With r2SCAN+U, we obtain for chrysoberyl-type beryllium chromite an exothermicity of the reaction with ice of 0.10 eV per molecule. Calculations on LaCr3O6 in Pnma with r2SCAN+U (remark: the crystal is unstable) yield an exothermicity of the reaction with ice of 0.74 eV per molecule. With r2SCAN+U, we obtain for triclinic Mg$_2$Cr$_2$VO$_{14}$P$_3$ in P1 (remark: the crystal is unstable) an exothermicity of the reaction with ice of 2.52 eV per molecule. Calculations on LaCrO4 in I4_1/amd, no. 141 with r2SCAN+U (remark: the crystal is unstable) yield an exothermicity of the reaction with ice of 0.52 eV per molecule. With DFT-r2SCAN, we obtain for Ti2SiO5 in I41/amd (remark: the crystal is unstable) an exothermicity of the reaction with ice of 1.51 eV per molecule. With r2SCAN+U, we obtain for Ca3Cr2Si3O12 in Ia-3d an exothermicity of the reaction with ice of 0.00 eV per molecule. With DFT-r2SCAN, we obtain for rhombohedral silicon dioxide (SiO$_2$) in R32 (remark: the crystal is unstable) an exothermicity of the reaction with ice of 0.00 eV per molecule. With DFT-r2SCAN, we obtain for rhombohedral perovskite lanthanum aluminum oxide an exothermicity of the reaction with ice of 0.12 eV per molecule and a first-step gravimetric water uptake from ice, relative to the starting solid of 16.8 %.